DFT results

DFT-HSE06 predicts that Ta4Ni5Ir3 (space group C2/m) has a density of electronic states g(E) within roughly 0.4 eV on either side of the Fermi level of 0.573 states/eV per atom and a TaIr2–TaNi2 mixing energy (Cmmm endmembers as reference) of 10.91 meV atom⁻¹.
r2SCAN+rVV10 predicts that TaVNb2W2C6 (space group Amm2) has a density of electronic states g(E) within roughly 0.4 eV on either side of the Fermi level of 0.455 states/eV per atom.
WC gives YGe (space group P21/m) a density of electronic states g(E) within roughly 0.4 eV on either side of the Fermi level of 0.522 states/eV per atom.
mBEEF gives Sc2Rh4CuPtB2 (space group I4/mmm) a density of electronic states g(E) within roughly 0.4 eV on either side of the Fermi level of 0.356 states/eV per atom.
DFT-r2SCAN predicts that MgCoSb (space group F-43m) has a density of electronic states g(E) within roughly 0.4 eV on either side of the Fermi level of 0.872 states/eV per atom.
DFT-HSE06 gives Sr2PdAl3 (space group P-6m2) a density of electronic states g(E) within roughly 0.4 eV on either side of the Fermi level of 0.534 states/eV per atom, an isotropic shear modulus μ (Hill approximation) of 18.23 GPa, an E_VRH of 47.98 GPa, a single-crystal elastic constant C11 of 85.13 GPa, a single-crystal elastic constant C12 of 44.52 GPa and a single-crystal elastic constant C13 of 37.01 GPa.
optB88-vdW gives Nb4Ni4SiGe3 (space group I4mm) (+0.75% [110] uniaxial strain) a density of electronic states g(E) within roughly 0.4 eV on either side of the Fermi level of 0.726 states/eV per atom.
DFT-HSE06 predicts that Cd3Ir2Ag (space group P4/mmm) has a density of electronic states g(E) within roughly 0.4 eV on either side of the Fermi level of 0.284 states/eV per atom.
DFT-r2SCAN gives Ca5MgLa4 (space group P2/m) a density of electronic states g(E) within roughly 0.4 eV on either side of the Fermi level of 1.211 states/eV per atom, an isotropic shear modulus μ (Hill approximation) of 8.91 GPa, an E_VRH of 23.42 GPa, a max. Γ phonon freq. (computed cell) of 188.5 cm-1, a ν (Hill average) of 0.315 and a vL (polycrystal) of 3.133 km/s.
DFT-HSE06 predicts that YScTe (space group P4/nmm) has a density of electronic states g(E) within roughly 0.4 eV on either side of the Fermi level of 0.678 states/eV per atom.
OFR2 gives Pd5Cd (space group P2/m) a density of electronic states g(E) within roughly 0.4 eV on either side of the Fermi level of 1.035 states/eV per atom.
BEEF-vdW gives NiRhCo8 (space group P4/m) a density of electronic states g(E) within roughly 0.4 eV on either side of the Fermi level of 1.182 states/eV per atom, a spin polarisation near the Fermi level of -67.90 %, a maximum local spin moment of 1.751 μ_B and a RhCo4–NiCo4 mixing energy (I4/m endmembers as reference) of 2.788 meV atom⁻¹.